{"compound": "cubic diamond (carbon)", "system": "vacancy–Sn defect pair (V_C–Sn_C), lowest-energy configuration for each charge state", "method": "r²SCAN", "V_rel (q = -2, EF = VBM) [Å^3]": 11.6, "V_rel (q = -2, EF = CBM) [Å^3]": 9.9, "gradient of formation energy against tensile biaxial strain, (001) plane, charge -2, p-type limit (EF at VBM) [meV/%]": -581, "lowest slope of formation energy vs. tensile strain among defect orientations, uniaxial stress along [110], charge -2, Fermi level at the valence band maximum [meV/%]": -444, "max. dE_f/dε over orientations (uniaxial stress ∥ [110], tensile ε > 0, q = -2, EF = E_VBM) [meV/%]": -130}
{"compound": "single CH4 molecule on free-standing monolayer hexagonal BN with a four-ring, pyrene-like nanopore of 16 missing atoms, rimmed by 10 atoms each with one H", "system": "permeation TS, relaxed defect asymmetric about the sheet plane, one side designated upper", "method": "r²SCAN+rVV10", "remark": "the top lies outside the opening, and another way may avoid it; within the noise", "harmonic wavenumber of guest mode 10 in descending order of frequency (sheet held fixed) [cm⁻¹]": 93, "harmonic wavenumber of guest mode 11 in descending order of frequency (sheet held fixed) [cm⁻¹]": 57, "harmonic wavenumber of the guest with the sheet held still (12th highest mode, negative if imaginary) [cm-1]": -13, "harmonic wavenumber of the guest with the sheet held still (13th highest mode, negative if imaginary) [cm-1]": -45, "harmonic wavenumber of the guest with the sheet held still (14th highest mode, negative if imaginary) [cm-1]": -89}
{"compound": "adsorbed O2 on Ge(111):Cl with every surface Ge site bearing one Cl", "system": "molecular adsorption, coverage 0.80 nm⁻²", "method": "r²SCAN+rVV10", "adsorbate charge state from Bader charge analysis (net charge, electron gain negative) [e]": -0.01, "adsorption-induced vacuum level shift [eV]": 0.00, "adsorbate magnetic moment, Hirshfeld spin analysis, magnitude [μ_B]": 2.00}
{"compound": "pristine AlN(10-10)", "system": "reacted AlMe2(OiPr) (split into C4H10AlO (on Al and N) and CH3 (on Al)), areal coverage of 0.59 per square nanometer", "method": "r²SCAN on r²SCAN+rVV10 geometries", "remark": "other products may be lower", "vacuum level with the adsorbate relative to that of the adsorbate-free surface [eV]": -0.22}